Crystal, Theory, Remark, Segregation energy from its most stable site in bulk Al (negative if bound) [eV]
O diffusion along the Σ3 (112)[1-10] symmetric tilt grain boundary in fcc Al, RPBE, the same calculation in r2SCAN missed its lab check, -0.12